At the r2SCAN level, Sc3GaAl2N6 (Amm2, #38) ((100)-plane biaxial strain: +2.4%) shows a reciprocal of the direction-averaged inverse hole effective mass of 0.429 mₑ, a strain energy of 13.90 meV/atom and an average in-plane stress (tensile positive) of 7.554 GPa.